Computed values

Q: What does r2SCAN+U give for orthorhombic Ca2MnGaO5 [Pnma]?
A: The average Ca Bader charge is 1.59 e, the average Mn Bader charge is 1.80 e, the average Ga Bader charge is 1.87 e and the average O Bader charge is -1.37 e.

Task: estimate the r2SCAN+rVV10 shifted to the HSE06 gap result for triclinic C22H28CoN2O10 [P-1].
Answer: refractive index at 589 nm at 52° to the c axis 1.47, index of refraction at 589 nm along a principal axis tilted 23° from b 1.81 and refractive index at 589 nm at 39° to the c axis 1.94

Task: estimate the r²SCAN result for tetragonal Nb2IrPd [P4/mmm].
Answer: 4d orbital population per Nb atom (occupied states) 4.2, Nb 4d-band center vs. EF (occupied states) -2.49 eV, 5d orbital population per Ir atom (occupied states) 7.8, Ir 5d-band center vs. EF (occupied states) -3.46 eV, 4d orbital population per Pd atom (occupied states) 9.2 and Pd 4d-band center vs. EF (occupied states) -3.66 eV

Q: What does r2SCAN+U give for CeP5O14 [P1]?
A: The shortest P–O bond length is 1.46 angstrom and the shortest Ce–O bond length is 2.40 angstrom.

Q: What does r²SCAN give for tetragonal Mn2Co2NiPtAl2 [P-4m2]?
A: The Js is 1.16 T and the spin polarisation at the Fermi level is 92 %.

Q: What does r²SCAN give for hexagonal HfTi2 [P-62m]?
A: The Hf 5d partial density of states at the Fermi level per eV per Hf atom is 0.46 and the Ti 3d partial density of states at the Fermi level per eV per Ti atom is 0.81.

Q: What does r2SCAN+U give for trigonal CoTa2O6 [P321]?
A: The Nv at 300 K is 7.4e+20 per cm³, the energy separation to the next valence band of the same spin is 0.00 eV and the energy distance to the opposite-spin VBM is 0.01 eV.

Q: What does r²SCAN give for V4Fe3Ru [P4/mmm]?
A: The E_form is -0.11 eV per atom.

Task: estimate the r2SCAN + spin-orbit coupling result for cubic VMnAl2 [F-43m].
Answer: orbital magnetic moment of vanadium with spins along the a axis -0.019 μ_B and orbital magnetic moment of manganese with spins along the a axis 0.007 μ_B

Task: estimate the r2SCAN+rVV10 result for C8H18N2NiO6 [P21].
Answer: E_form -0.55 eV per atom

Q: What does r2SCAN + spin-orbit coupling give for monoclinic Mg3(AsO4)2 [P21/c]?
A: The VB spin splitting is 0.00 meV, the valence-band spin-splitting strength αv is 0.00 eV Å, the spin-splitting energy ΔE (CB) is 0.00 meV and the spin-splitting parameter α of the conduction band is 0.00 eV Å.

Q: What does r2SCAN+U give for tetragonal Sr2VMoO6 [I4/mmm]?
A: The principal EFG component Vzz at the Sr site is -2.14 ×10²¹ V/m², the EFG asymmetry parameter η at the Sr site is 0.81, the modulus of the strontium nuclear quadrupole coupling e²Qq/h is 15.8 MHz, the frequency of the uppermost Sr NQR line is 2.49 MHz, the principal EFG component Vzz at the V site is -5.09 ×10²¹ V/m² and the EFG asymmetry parameter η at the V site is 0.50.

Task: estimate the r²SCAN result for orthorhombic Ti4Mn3Ru [Pmmm].
Answer: unscreened plasma frequency 4.31 eV, √⟨v_F²⟩ 3.97 ×10⁵ m/s, resistivity–mean free path product (ρλ) 11.6 ×10⁻¹⁶ Ω m², lowest Drude plasma frequency 3.45 eV, ħω_p (max) 5.06 eV and resistivity–mean free path product along the best axis 7.90 ×10⁻¹⁶ Ω m²

Q: What does r²SCAN give for Eu3Ga5 [Cmcm]?
A: The unscreened Drude plasma frequency ħω_p is 1.77 eV, the minimum unscreened ħω_p over polarizations is 1.19 eV, the first (lowest) plasmon energy is 12.77 eV, the solar absorptance at zero transmittance is 46 %, the luminous transmittance of a 10 nm thick film is 19 % and the hyperbolic bandwidth is 0.00 eV.

Q: What does r²SCAN give for LaIn5 [Immm]?
A: The average La Bader charge is 1.26 e and the average In Bader charge is -0.25 e.

Task: estimate the r²SCAN result for monoclinic Hf2Zr3Fe2 [C2/m].
Answer: Fe spin moment magnitude (with SOC) 1.30 μ_B

Task: estimate the r²SCAN result for rhombohedral Ti3IrTe6 [R-3].
Answer: average Ti Bader charge 1.41 e, average Ir Bader charge -0.36 e and average Te Bader charge -0.65 e

Task: estimate the r²SCAN result for orthorhombic MgTi5In2 [Amm2].
Answer: principal EFG component Vzz at the Mg site -0.86 ×10²¹ V/m², EFG asymmetry parameter η at the Mg site 0.68, modulus of the magnesium nuclear quadrupole coupling e²Qq/h 4.15 MHz and frequency of the uppermost Mg NQR line 1.16 MHz

Q: What does r²SCAN give for Ni6Pt2Sb [P-1]?
A: The average Ni Bader charge is 0.14 e, the average Pt Bader charge is -0.64 e and the average Sb Bader charge is 0.47 e.

Task: estimate the r2SCAN+rVV10 result for Sr2SeBr2 [R-3m].
Answer: shortest Sr–Br bond length 3.03 angstrom and shortest Sr–Se bond length 3.14 angstrom

Q: What does r²SCAN give for EuNi6S8 [R-3]?
A: The E_form is -0.66 eV per atom.

Q: What does r2SCAN+rVV10 give for C12H8Ag2N4 [C2/c]?
A: The b-axis electron effective mass is 0.92 m₀, the electron effective mass perpendicular to the bc plane is 8.3 m₀ and the effective mass of electrons along the crystallographic c axis is 17 m₀.

Task: estimate the r²SCAN result for rhombohedral Mg2Co3Ni [R-3m].
Answer: 3d orbital population per Co atom (occupied states) 7.9, Co 3d-band center vs. EF (occupied states) -2.62 eV, 3d orbital population per Ni atom (occupied states) 8.9 and Ni 3d-band center vs. EF (occupied states) -2.16 eV

Task: estimate the HSE06 result for monoclinic K2LiMnO4 [C2/m].
Answer: calculated bandgap 3.58 eV